Computed values

| formula | space group | system | theory | total energy per atom referenced to zero strain [meV per atom] | σ_uniaxial (tensile > 0) [GPa] |
|---|---|---|---|---|---|
| ordered In₀.₇₅Al₀.₂₅As | R3m | +2.4% uniaxial strain along [11-20] | DFT-LDA | 3.665 | 1.878 |